Within hybrid DFT (HSE06), a neutral Rh-site vacancy (next to 12 Rh) in Rh7In [Fm-3m] (32-atom supercell) is found to have a D(E) averaged from about 0.4 eV below to about 0.4 eV above EF of 0.705 states/eV per atom.
Within DFT-PBEsol, FeIr5 [P4/mmm] is found to have a D(E) averaged from about 0.4 eV below to about 0.4 eV above EF of 1.014 states/eV per atom and a largest atomic spin magnetic moment of 2.162 μB.
Al substituting for Ga in Rh2Ga2Ge [P-3m1] (1 in 12) was studied in DFT-PBEsol, where its D(E) averaged from about 0.4 eV below to about 0.4 eV above EF equals 0.508 states/eV per atom.
Within DFT-PBEsol, Ru2CuZn9 [P4/mmm] is found to have a D(E) averaged from about 0.4 eV below to about 0.4 eV above EF of 0.411 states/eV per atom.
SrPdSb [P63/mmc] was studied in DFT (r2SCAN), where its D(E) averaged from about 0.4 eV below to about 0.4 eV above EF equals 0.661 states/eV per atom.
Within AM05, Co substituting for Pd in Y3Pd2Zn [P4/mmm] (1 in 8) is found to have a D(E) averaged from about 0.4 eV below to about 0.4 eV above EF of 0.724 states/eV per atom.
Within rVV10, a vanadium dopant on a Hf site in HfFe4Pt [F-43m] (1 out of 4) (remark: doubtful) is found to have a D(E) averaged from about 0.4 eV below to about 0.4 eV above EF of 0.995 states/eV per atom, a spin polarization near EF of -13.67 %, a total spin moment per cell of 27.9 μB and a largest atomic spin magnetic moment of 1.892 μB.
A Ru dopant on a Ti site (7-fold site) in Ti5Se4 [I4/m] (1 out of 15) was studied in hybrid DFT (HSE06), where its D(E) averaged from about 0.4 eV below to about 0.4 eV above EF equals 0.461 states/eV per atom.
Within GAM, A15 Cr3Ge is found to have a D(E) averaged from about 0.4 eV below to about 0.4 eV above EF of 0.790 states/eV per atom.
Within hybrid DFT (HSE06), Sn substituting for Cu in Cu2Al3 [P-3m1] (1 in 12) is found to have a D(E) averaged from about 0.4 eV below to about 0.4 eV above EF of 0.230 states/eV per atom.
Ti7VSi8 [Pmmm] was studied in DFT (r2SCAN), where its D(E) averaged from about 0.4 eV below to about 0.4 eV above EF equals 0.594 states/eV per atom.
A neutral Au-site vacancy (8-fold site) in Mg4Au3Cu [R-3m] (32-atom supercell) was studied in SOGGA, where its D(E) averaged from about 0.4 eV below to about 0.4 eV above EF equals 0.292 states/eV per atom.
A N dopant on an O site (next to 2 Sb) in Ba3AlSb2O9 [P-3m1] (1 out of 18) was studied in hybrid DFT (HSE06), where its D(E) averaged from about 0.4 eV below to about 0.4 eV above EF equals 0.035 states/eV per atom.
Within DFT (r2SCAN), a Hf dopant on a Nb site (site 1 of 2) in NbIr [Pmma] (1 out of 12) is found to have a D(E) averaged from about 0.4 eV below to about 0.4 eV above EF of 0.829 states/eV per atom.
Neutral La on the Ni site (next to 3 Ga, 1 La, 3 Ni and 3 Y) in LaYNi4Ga2 [P-6m2] (32-atom supercell) was studied in DFT-PBEsol, where its D(E) averaged from about 0.4 eV below to about 0.4 eV above EF equals 0.674 states/eV per atom.
Within hybrid DFT (HSE06), a neutral Au-site vacancy (6-fold site) in SrAu3Sn3 [Pmmn] (28-atom supercell) is found to have a D(E) averaged from about 0.4 eV below to about 0.4 eV above EF of 0.293 states/eV per atom.
Within DFT (r2SCAN), an Ag dopant on a Pd site in Pd2AuZn3 [P4/mmm] (Ag doping level: 25%) is found to have a D(E) averaged from about 0.4 eV below to about 0.4 eV above EF of 0.293 states/eV per atom.
Within SG4, neutral Ge on the Ag site (10-fold site) in Ag5Ge2O6 [P-31m] (39-atom supercell) is found to have a D(E) averaged from about 0.4 eV below to about 0.4 eV above EF of 0.178 states/eV per atom.
Within DFT-PBEsol, a Zn dopant on a Sn site in L12 Ni3Sn [Pm-3m] (1 out of 8) is found to have a D(E) averaged from about 0.4 eV below to about 0.4 eV above EF of 0.995 states/eV per atom.
An Al dopant on a Sn site in a sheet of ZrSnS2Se2 (doped with 25% aluminum, biaxially strained in-plane by -0.5%) was studied in DFT-PBEsol, where its D(E) averaged from about 0.4 eV below to about 0.4 eV above EF equals 0.322 states/eV per atom.
Cu6SnO8 [Fm-3m] was studied in DFT-PBEsol, where its D(E) averaged from about 0.4 eV below to about 0.4 eV above EF equals 0.436 states/eV per atom.
Within MVS, neutral H in an interstitial position in ordered InAs0.6Sb0.4 [C2/m] (30-atom supercell) is found to have a D(E) averaged from about 0.4 eV below to about 0.4 eV above EF of 0.386 states/eV per atom.
ordered Hf0.4Zr0.6C [C2/m] was studied in DFT-PBEsol, where its D(E) averaged from about 0.4 eV below to about 0.4 eV above EF equals 0.153 states/eV per atom.
Within r2SCAN+SOC, a neutral Pt-site vacancy (site 2 of 2) in Y4RuPt3 [P4/mmm] (32-atom supercell) is found to have a D(E) averaged from about 0.4 eV below to about 0.4 eV above EF of 0.470 states/eV per atom.